At the r²SCAN level, Ru(TeO3)2 (No. 14) (T = 600 K) shows a lattice thermal conductivity κL in the a direction of 3.3 W/(m·K), a lattice thermal conductivity κl in the b direction of 1.4 W/(m·K) and a LTC along the c-axis of 2.1 W/(m·K).
According to r2SCAN+SOC, electron carriers in CsCl-type caesium bromide (No. 221) has a Seebeck coefficient α for a doping density of 1e+18/cm³ at room temperature of -510 uV/K, a Seebeck coefficient α for a doping density of 1e+19/cm³ at room temperature of -314 uV/K, a Seebeck coefficient α for a doping density of 1e+20/cm³ at room temperature of -136 uV/K and a Seebeck coefficient α for a doping density of 1e+21/cm³ at room temperature of -35 uV/K.
At the r2SCAN+U level, MgFeCr4O8 (Cm) shows a maximum phonon frequency of 698 cm⁻¹, a highest zone-center longitudinal optical phonon frequency of 698 cm⁻¹, a phonon band center of 408 cm⁻¹, a TD derived from the average phonon frequency of 782 K, a largest phonon DOS gap of 24 cm⁻¹ and a vibrational energy at 0 K of 75.9 meV/atom.
At the r2SCAN+rVV10 and r2SCAN level, Cu2GaAlTe4 (I-42m) shows a centre of the most intense infrared absorption band of 292 cm⁻¹, an integrated IR intensity (strongest peak) of 549 km/mol, a ΣI_IR of 1206 km/mol and a frequency of the highest polar LO mode of 333 cm⁻¹.